At the DFT (r2SCAN) level, the (001) face of linzhiite (FeSi₂) (20.4 Å thin film) shows a nearest-neighbor distance averaged over all atoms of 2.352 Å, a slab thickness between the outermost nuclei of 18.39 Å and a shortest interatomic contact of 2.299 Å.